{"compound": "Sc2TiN3", "space_group": "I4/mmm, #139", "method": "DFT-r2SCAN", "phonon-limited resistivity at 300 K along the most conductive direction (r2SCAN, with any spin-orbit correction) [μΩ cm]": 14.80}
{"compound": "Sr3ZnIn", "space_group": "P21/m, #11", "system": "spin-orbit: if heavy", "method": "DFT-r2SCAN", "phonon-limited resistivity at 300 K along the most conductive direction (r2SCAN, with any spin-orbit correction) [μΩ cm]": 47.85, "resistivity anisotropy ρ_max/ρ_min (r2SCAN, with any spin-orbit correction)": 3.63, "r2SCAN Ziman electron-phonon resistivity at 77 K, SOC-corrected where applicable [μΩ cm]": 20.82, "temperature coefficient of the phonon-limited resistivity at 300 K (r2SCAN, with any spin-orbit correction) [% per K]": 0.338, "electron Drude lifetime τD at T = 300 K from r2SCAN, with spin–orbit correction if any [fs]": 8.0, "plasma frequency ωp (r²SCAN, with any spin-orbit correction) [eV]": 2.61}
{"compound": "V2SiC", "space_group": "P63/mmc, #194", "method": "DFT-r2SCAN", "phonon-limited resistivity at 300 K along the most conductive direction (r2SCAN, with any spin-orbit correction) [μΩ cm]": 21.59}
{"compound": "Sc6GeS3", "space_group": "C2/m, #12", "system": "spin-orbit: if heavy", "method": "DFT-r2SCAN", "phonon-limited resistivity at 300 K along the most conductive direction (r2SCAN, with any spin-orbit correction) [μΩ cm]": 38.12, "resistivity anisotropy ρ_max/ρ_min (r2SCAN, with any spin-orbit correction)": 1.48, "r2SCAN Ziman electron-phonon resistivity at 77 K, SOC-corrected where applicable [μΩ cm]": 5.44, "temperature coefficient of the phonon-limited resistivity at 300 K (r2SCAN, with any spin-orbit correction) [% per K]": 0.380, "electron Drude lifetime τD at T = 300 K from r2SCAN, with spin–orbit correction if any [fs]": 13.7, "plasma frequency ωp (r²SCAN, with any spin-orbit correction) [eV]": 2.86}
{"compound": "Nb2C", "space_group": "P-3m1, #164", "method": "DFT-r2SCAN", "phonon-limited resistivity at 300 K along the most conductive direction (r2SCAN, with any spin-orbit correction) [μΩ cm]": 20.80}
{"compound": "Ni3Si", "space_group": "Pm-3m", "method": "DFT-r2SCAN", "phonon-limited resistivity at 300 K along the most conductive direction (r2SCAN, with any spin-orbit correction) [μΩ cm]": 36.35}
{"compound": "VMo2C2", "space_group": "R-3m", "method": "DFT-r2SCAN", "phonon-limited resistivity at 300 K along the most conductive direction (r2SCAN, with any spin-orbit correction) [μΩ cm]": 24.31}
{"compound": "tetragonal Nb4N3", "method": "DFT-r2SCAN", "phonon-limited resistivity at 300 K along the most conductive direction (r2SCAN, with any spin-orbit correction) [μΩ cm]": 33.17}
{"compound": "Y5SeS5", "space_group": "C2/m, #12", "method": "DFT-r2SCAN", "phonon-limited resistivity at 300 K along the most conductive direction (r2SCAN, with any spin-orbit correction) [μΩ cm]": 22.42, "weight resistivity due to phonon scattering (T = 300 K) [μΩ cm g/cm³]": 124.4}
{"compound": "ScTi2N3", "space_group": "Immm, #71", "system": "spin-orbit: if heavy", "method": "DFT-r2SCAN", "phonon-limited resistivity at 300 K along the most conductive direction (r2SCAN, with any spin-orbit correction) [μΩ cm]": 17.10, "resistivity anisotropy ρ_max/ρ_min (r2SCAN, with any spin-orbit correction)": 1.30, "resistivity due to phonon scattering at 77 K, calculated with Ziman's formula [μΩ cm]": 1.28, "temperature coefficient of the phonon-limited resistivity at 300 K (r2SCAN, with any spin-orbit correction) [% per K]": 0.454, "electron Drude lifetime τD at T = 300 K from r2SCAN, with spin–orbit correction if any [fs]": 6.9, "plasma frequency ωp (r²SCAN, with any spin-orbit correction) [eV]": 6.08}
{"compound": "Ti2Nb3B6", "space_group": "Cmmm, #65", "method": "DFT-r2SCAN", "phonon-limited resistivity at 300 K along the most conductive direction (r2SCAN, with any spin-orbit correction) [μΩ cm]": 8.08}
{"compound": "La2Pd15Ag2", "space_group": "R-3m, #166", "method": "DFT-r2SCAN", "phonon-limited resistivity at 300 K along the most conductive direction (r2SCAN, with any spin-orbit correction) [μΩ cm]": 55.34}
{"compound": "δ′-Ti2N", "space_group": "I41/amd", "method": "DFT-r2SCAN", "phonon-limited resistivity at 300 K along the most conductive direction (r2SCAN, with any spin-orbit correction) [μΩ cm]": 35.01}
{"compound": "TiNbB2", "space_group": "Amm2, #38", "method": "DFT-r2SCAN", "phonon-limited resistivity at 300 K along the most conductive direction (r2SCAN, with any spin-orbit correction) [μΩ cm]": 7.35}
{"compound": "SrPd2Si2", "space_group": "I4/mmm, #139", "method": "DFT-r2SCAN", "phonon-limited resistivity at 300 K along the most conductive direction (r2SCAN, with any spin-orbit correction) [μΩ cm]": 18.74}
{"compound": "Zr3NbC4", "space_group": "R-3m, #166", "method": "DFT-r2SCAN", "phonon-limited resistivity at 300 K along the most conductive direction (r2SCAN, with any spin-orbit correction) [μΩ cm]": 36.15}